Within CCSD(T) with measured sublimation enthalpies, the reaction Ru(acac)2(CO)2(g) + 2 Al(CH3)3(g) → Ru(s) + 2 Al(acac)(CH3)2(g) + CH3CCH(g) + HCHO(g) + 1/2 O2(g) (acac: acetylacetonate) is found to have a ΔH(298 K) of reaction of 0.28 eV.
Within r2SCAN+rVV10, the reaction Ge-O-H* + Ti(OMe)4 → Ge-O-Ti(OMe)3* + MeOH (next cycle's ligand exchange; following O-H* + GeCl4 → O-GeCl3* + HCl and then O-GeCl3* + H2O → O-GeCl2(OH)* + HCl and then O-GeCl2(OH)* + H2O → O-GeCl(OH)2* + HCl and then O-GeCl(OH)2* + H2O → O-Ge(OH)3* + HCl; the grafted Ge is bonded to one O of the surface) on α-cristobalite SiO2(101) with 4.9 single silanols per nm² (1.63 nm² cell) is found to have a highest occupied level of the slab relative to the vacuum level after the reaction and removal of any gaseous product of -6.96 eV, an energy of the slab's lowest unoccupied state relative to the vacuum level after reaction and removal of any gas-phase product of -2.27 eV and a change in outward dipole moment per cell from the pre-reaction to the post-reaction surface (any gaseous product removed) of 0.17 e Å.
Within rev-vdW-DF2, the reaction SiHCl3* → SiCl3* + H* on Co/Si-terminated CoSi(100) precovered with 1.9 (Cp) per nm² (1.56 nm² cell) (remark: this method missed its lab check on clean surfaces' barriers; it binds differently on the clean surface; the clean surface's cell may differ in width; the clean surface's value is doubtful) is found to have a ΔEa,app (covered − clean), with gas-phase reference states of 0.96 eV.
Within r2SCAN molecular dynamics, the recoil ejection of SiH2 from the surface of Si(110):H (one H per top Si atom) plus 1.6 nm⁻² of extra H (one run with SiH2 recoiling as a unit at an initial 6.839 eV along the outward normal, bound to the surface by 2 Si–Si bonds, its Si starting 1.30 Å below the uppermost atom, 1.25 nm² supercell at 0 K) is found to have a magnetic moment enclosed by the atom-centred spheres of the SiH2 at a simulation time of 8.22 fs of 0.00 μ_B, a magnetic moment enclosed by the atom-centred spheres of the SiH2 at a simulation time of 17.37 fs of 0.00 μ_B, a magnetic moment enclosed by the atom-centred spheres of the SiH2 at a simulation time of 28.11 fs of 0.00 μ_B, a magnetic moment enclosed by the atom-centred spheres of the SiH2 at a simulation time of 42.12 fs of 0.00 μ_B and a magnetic moment enclosed by the atom-centred spheres of the SiH2 at a simulation time of 65.56 fs of 0.00 μ_B.
An ordered monolayer of the phosphonic acid C12H24F3O3P (R-PO(OH)2 → RPO3H* + H*, R = 12,12,12-trifluorododecyl, H* on a surface anion) on bare AlN(10-10) (2.59 molecules per nm², 2 per cell) was studied in rev-vdW-DF2 (remark: this kind of calculation missed its lab check; such changes were mostly too negative; protons moved, so the layer isn't quite the equation's product), where its work function change upon coating (vacuum level shift, no band bending) equals 1.47 eV.
aqueous Ti-O scission with HCl as the etching species (Ti(OH)F2-OTi(OH)3 cluster for TiO2) (3 additional explicit water molecules, 1 M preassociated etchant, incoming ligand binds to the metal first) was studied in r2SCAN-D4/SMD//B3LYP-D4 (remark: this method missed its lab check; the change with temperature is unreliable; the vibrations don't confirm a saddle; the metal has fewer neighbors than in many solids, so may react far more easily than its film; the metal may hold too few waters; ωB97M-V's barriers on metals are below measured ones; forms with a further bridge, which can be much lower, were left out), where its lg(k/s⁻¹) per bond from Eyring theory at 80 °C and c(preassociated etchant) = 1 mol/L equals 4.8.
S on C's site next to interstitial C in 4H-SiC (P63mc) (on the hexagonal site of C, net spin 1 μB at charge +1 and 0 μB at charge 0, in a metastable form at charge 0) was studied in DD-r2SCAN, where its (1+/0) CTL above the VBM equals 1.83 eV and its (1+/0) CTL below the CBM equals 1.68 eV.
An O atom (bonded to 1 In, 1 Ga and 2 Zn; 3.07 Å from the defect) at an O vacancy (charge +2; the missing O was bonded to 2 In and 1 Zn; nearest metals In at 2.3 Å, In at 2.5 Å, Zn at 2.8 Å, Ga at 2.9 Å and Ga at 3.0 Å) in In-Ga-Zn oxide (amorphous, 2:1:3 metal atomic ratio) was studied in LAK on r2SCAN geometries (remark: such values missed their lab check; a learned potential made the glass), where its ¹⁷O C_Q equals 3.18 MHz.
Within r2SCAN+rVV10 on rescaled PBEsol geometries, triangular 6-atom Ti islands on the (0001) surface of Ti (P63/mmc) (unreconstructed, one layer high on the crystal's own sites, 6×6 cell, one bounded by A steps (square microfacets) and one by B steps (triangular microfacets)) (remark: not checked against measurements; run without spin, though a magnetic state may lie lower; includes the corners and the periodic images) is found to have an energy of the A-step island relative to the B-step island of 257 meV and a [E(A-step island) − E(B-step island)]/(perimeter in atomic spacings) of 24.7 meV.
Within HSE06 on r2SCAN geometries, an O atom (bonded to 2 In and 2 Zn at 2.00 to 2.10 Å) in In-Ga-Zn oxide (amorphous, 5:1:6 metal atomic ratio) (sample 5, generated by quenching, no defect introduced) (remark: such values missed their lab check; a learned potential made the glass) is found to have a ¹⁷O C_Q of 3.21 MHz.
Within r2SCAN molecular dynamics, one impact of a neutral 25 eV Ar atom on β-Si3N4(0001) with 6.0 NH2/nm² and 6.0 NH/nm² after substituting Cl for 4.0 NH2/nm² (incidence along the surface normal, impact parameter 1.45 Å with respect to Cl at height 0.3 Å and 1.65 Å with respect to H at depth 0.8 Å, surface temperature 0 K, depth counted downward from the top host atom) (remark: one trajectory, not a mean) is found to have an increase in potential energy at t = 1.2 fs of -0.01 eV, an increase in potential energy at t = 7.1 fs of 0.08 eV, an increase in potential energy at t = 13 fs of 0.78 eV, an increase in potential energy at t = 19 fs of 3.47 eV, an increase in potential energy at t = 26.7 fs of 5.69 eV and an increase in potential energy at t = 33.9 fs of 4.94 eV.
An Al atom (bonded to 3 Cl, and to O of the surface) of intact adsorbed AlCl3 on clean monoclinic ZrO2(-111) surface (0.75 nm⁻² coverage) was studied in PBEsol ΔSCF on r2SCAN+rVV10 geometries (remark: its lab check passed, but had no case like this; its calibration, in a metal, may not carry over; at best metastable, as a reacted form is lower), where its EB(Al 2p3/2) (adsorbate-free surface E_vac = 0, calibrated to one experimental line) equals 79.51 eV.
An O atom (bonded to 3 In and 1 Zn; 2.55 Å from the defect) at an O vacancy holding one H (charge -1; as H on metal; the missing O was bonded to 3 In; nearest metals In at 1.9 Å, In at 2.0 Å, In at 2.7 Å, Zn at 3.0 Å and Zn at 3.1 Å) in amorphous In-Zn oxide (In:Zn = 2:1) was studied in r2SCAN (remark: not checked against measurements; a learned potential made the glass; it may ionize in a larger cell; metals trap two of the electrons, and in HSE06 such forms are almost never as stable as charge +1; without the cell's charged background, about 0.2 eV higher per unit of positive charge; with the core hole its sign may differ), where its initial-state O 1s core-level binding energy shift relative to the O average in the defect-free film equals -0.17 eV and its O 1s binding energy shift without final-state effects, relative to the same atom in the absence of the defect equals -0.17 eV.
Within r2SCAN+rVV10, an unsupported 8-cation-layer HfO2 (-101) slab cleaved from the monoclinic P21/c phase (H2O coverage of 4 per 35 Å² on each side) (remark: not checked against measurements; some molecules are loosely bound and turn easily; sensitive to the arrangement of H) is found to have a ΔIP vs. bare film (bulk VBM reference, mean of both surfaces) of -0.10 eV.
a short-circuited Hf(0001)/wurtzite Ga0.67Sc0.33N(0001)/Hf(0001) capacitor (thickness: 8 cation planes, alloy ordering: zigzag chains of the minority cation, electrodes: hcp Hf strained to the film, domain state: single) was studied in r2SCAN+rVV10 (remark: the same calculation in HSE06 missed its lab check; an interface reacted; rough, as the potential in the film isn't linear), where its φBn at the interface where P points from the electrode into the film equals 0.83 eV, its electron Schottky barrier height with polarization pointing toward the interface equals 1.28 eV, its EF − EV at the interface that the polarisation points away from equals 2.59 eV and its hole Schottky barrier height with polarization pointing toward the interface equals 2.14 eV.
Within HSE06 ΔSCF, an N atom (bonded to 3 Si at 1.70 to 1.78 Å; 1.8 Å from the defect's centre; 3.7 Å into the amorphous Si3N4 from the interface at the N face (000-1) of GaN) at a Si dangling bond (backed by three N) (charge 0; spin moment 1 μB; 5.1 Å into the amorphous Si3N4 from the interface at the N face (000-1) of GaN) in a stack of Si3N4 on the polar faces of GaN (remark: atoms' shifts narrowly missed their lab check; one small model of the interface; the mean of any spin-split line; includes this model's interface dipole) is found to have a N 1s XPS chemical shift relative to the average binding energy inside defect-free GaN of -0.05 eV.
the reaction Al(CH3CH(CH2)CH3)3* → Al(CH3CH(CH2)CH3)2* + CH3CH(CH2)CH3* on Al-terminated RuAl(100) precovered with 1.2 dmbd per nm² (1.61 nm² cell, dmbd: 2,3-dimethylbutadiene) was studied in rev-vdW-DF2 (remark: this method missed its lab check on clean surfaces' barriers), where its Ea from the adsorbed reactant equals 1.12 eV.
Within HISS, an oxygen vacancy (V_O) in the vicinity of the β-Ga2O3(-201)/amorphous SiO2 interface (site 6.1 Å inside β-Ga2O3, measured from interface 1, coordinated by 4 Ga) (remark: one site in one model; a metastable level in HSE06; the same calculation in HSE06 missed its lab check) is found to have an ε(+1/0) above the β-Ga2O3 valence band maximum of 3.39 eV.
Within r2SCAN, arsenic substituted for silicon at the (114)[1-10] symmetrical tilt grain boundary in C11b-structured MoSi2 (solute on the Si site 3.5 Å away from the interface plane, boundary area of 0.81 nm² per solute atom) (remark: not checked against measurements) is found to have an E_seg vs. substitutional solute in bulk MoSi2 (E_seg < 0: segregation favored) of -0.11 eV.
Within ωB97M-V with measured sublimation enthalpies and rev-vdW-DF2's formation energy of the solid, the reaction 5 Mo(C6H6)2(g) + 3 SiCl4(g) + 6 H2(g) → Mo5Si3(s) + 10 C6H6(g) + 12 HCl(g) (remark: this method missed its lab check) is found to have a ΔH(298 K) of reaction of -4.71 eV.
Within optB88-vdW//rev-vdW-DF2, dissociative loss of Cl from Al(CH3CH(CH2)CH3)3Cl* to Al(CH3CH(CH2)CH3)3* + Cl* on Al-terminated ZrAl3(110) of D0₂₃ type (remark: the same calculation in rev-vdW-DF2 missed its lab check; a reactant or product has no intact minimum) is found to have an Ea from the adsorbed reactant of 0.37 eV.
Within r2SCAN, cobalt (Fm-3m, No. 225) (under (111)[1-10] shear, all other stress components relaxed) (remark: the same calculation in PBEsol missed its lab check) is found to have an ideal shear strength τ_max (first peak of true stress vs. strain) of 5.67 GPa.
thermal ALD of Ni2Al3 on Al-terminated Ni2Al3(10-11) from NiCp2, then Al(N(CH3)2)3, then H2 (doses: 10 Pa for 2 s then 100 Pa for 10 s then 100 Pa for 10 s, with 5 s purges) was studied in a mean-field microkinetic model on optB88-vdW//rev-vdW-DF2 (worse than guessing on published processes) (remark: this model missed its lab check; the model has no sink for the precursor's carbon, so any that stays limits growth; saturation is unsure, as dense layers rebuild the surface; no growth of Ni2Al3, with solid AlN favoured; that may be false, as this functional puts deposition too far uphill), where its net Al deposition per ALD cycle at 100 °C equals 0.00 atoms/nm² and its net Ni deposition per ALD cycle at 100 °C equals 0.00 atoms/nm².
An In atom (with a share of the trapped electrons; neighbours O at 2.09, 2.18, 2.38 and 2.40 Å; nearest metal Zn at 2.88 Å; 1.54 Å from the defect) at an O vacancy (charge 0; the missing O was bonded to 1 In, 1 Ga and 2 Zn; nearest metals In at 1.5 Å, Zn at 1.8 Å, Ga at 2.0 Å, Zn at 2.5 Å and Ga at 3.6 Å) in In-Ga-Zn oxide (amorphous, 1:3:2 metal atomic ratio) was studied in LAK on r2SCAN geometries (remark: such values missed their lab check, which had only other elements; a learned potential made the glass), where its ¹¹⁵In quadrupole coupling C_Q (eQV_zz/h) equals 300 MHz and its EFG asymmetry parameter η equals 0.80.